## amorphous InGaZnO4 (cooled at 270 K/ps), In atom (bonded to 5 O; to 6 O without the defect; 2.15 Å from the defect) at an O vacancy holding one H (charge +1; as H on metal; the missing O was bonded to 2 In and 2 Ga; nearest metals Ga at 1.9 Å, In at 2.2 Å, Ga at 2.6 Å, In at 2.8 Å and In at 3.5 Å)
LAK on r2SCAN geometries results
remark: such values missed their lab check, which had only other elements; a learned potential made the glass
quadrupole coupling constant C_Q of ¹¹⁵In: 227 MHz